Computed values

[r2SCAN meta-GGA] amorphous InGaZnO4 of low density (4.75 g/cm³), O atom (bonded to 1 In and 3 Zn; 3.38 Å from the defect) at interstitial H (charge +1; as a hydroxyl; nearest metals In at 2.6 Å, In at 2.7 Å, Zn at 3.0 Å, Zn at 3.6 Å and Zn at 3.8 Å) (remark: such values missed their lab check; a learned potential made the glass): quadrupole coupling C_Q of ¹⁷O = -3.39 MHz, field-gradient asymmetry η = 0.86